DFT results

Compound; Case; Theory; Atomic-sphere magnetic moment of the As at t = 156.65 fs [μ_B]; Atomic-sphere magnetic moment of the As at t = 197.37 fs [μ_B]; Atomic-sphere magnetic moment of the As at t = 252.64 fs [μ_B]
clean (110) surface of In0.5Ga0.5As; recoil ejection of As from the surface, kick 25° from the outward normal at a random open azimuth to the As atom, which has 2 As-In and 1 As-Ga bonds to the surface and is outermost, 1.46 nm² cell at 0 K, one trajectory after a recoil of 7.719 eV; r2SCAN molecular dynamics; 1.19; 1.23; 1.26